DFT results

- yttrium scandium nitride (YSc2N3) (Immm), carbon on the nitrogen site (site 2 of 2), 6.67% C doping: DFT-PBEsol (remark: doubtful: the moment doesn't fit the electron count, so bands are partly filled on this k-mesh) total spin magnetic moment of the cell 0.622 Bohr magnetons, maximum site-projected spin moment 0.252 Bohr magnetons
- Mo4STe7 (P3m1), neutral Cu interstitial, 36-atom cell: optB88-vdW (remark: doubtful) total spin magnetic moment of the cell 0.002 Bohr magnetons, maximum site-projected spin moment 0.002 Bohr magnetons
- HfZrO4 (P-4m2), neutral Hf vacancy, 24-atom cell: DFT-PBE total spin magnetic moment of the cell 4 Bohr magnetons, maximum site-projected spin moment 0.708 Bohr magnetons
- hafnium titanium sulfide (HfTiS4) (P3m1), indium on the titanium site, 1-in-4 replacement: rev-vdW-DF2 (remark: doubtful) total spin magnetic moment of the cell 0.397 Bohr magnetons, maximum site-projected spin moment 0.030 Bohr magnetons
- Sn2S3Se (Ima2), gallium on the tin site (next to 4 S and 2 Se), 1-in-8 replacement: DFT-HSE06 (remark: doubtful) total spin magnetic moment of the cell 0.000 Bohr magnetons, maximum site-projected spin moment 0.170 Bohr magnetons
- GeSi2N4 (P21/m), neutral germanium vacancy, simulation box of 28 atoms: DFT-PBE total spin magnetic moment of the cell 3.942 Bohr magnetons, maximum site-projected spin moment 0.679 Bohr magnetons
- magnesium zinc oxide (MgZn2O3) (P3m1), copper on the zinc site (site 1 of 4), 1-in-12 replacement: DFT-PBE total spin magnetic moment of the cell 1 Bohr magnetons, maximum site-projected spin moment 0.574 Bohr magnetons
- hafnium zirconium oxide (HfZr3O8) (Pmm2), yttrium on the zirconium site (site 2 of 2), 1-in-6 replacement: DFT-PBEsol (remark: doubtful) total spin magnetic moment of the cell 0.315 Bohr magnetons, maximum site-projected spin moment 0.027 Bohr magnetons
- CeRuPO (P4/nmm), N substituting for O, 25% N: DFT-PBE (remark: doubtful) total spin magnetic moment of the cell 0.536 Bohr magnetons
- Ga2AlN3 (Cm), neutral N vacancy (site 6 of 6), 36-atom cell: DFT-r2SCAN total spin magnetic moment of the cell 1 Bohr magnetons, maximum site-projected spin moment 0.069 Bohr magnetons
- yttrium scandium aluminum nitride (YScAlN3) (P3m1), neutral nitrogen vacancy (next to 3 Sc and 3 Y), simulation box of 24 atoms: DFT-PBE (remark: doubtful) total spin magnetic moment of the cell 0.118 Bohr magnetons, maximum site-projected spin moment 0.007 Bohr magnetons
- Si8C7N (P-4m2), distant pair: PBEsol+D3 (remark: doubtful) total spin magnetic moment of the cell 0.139 Bohr magnetons, maximum site-projected spin moment 0.007 Bohr magnetons